{"formula": "NH(ads) on Rh(100)", "case": "slab area 1.16 × 10⁻¹⁴ cm² per cell", "xc": "rev-vdW-DF2", "eΦ at an adsorbate coverage of 6.9 per nm² [eV]": 3.54, "mean Bader charge per adsorbate at 6.9 per nm² [e]": -0.59}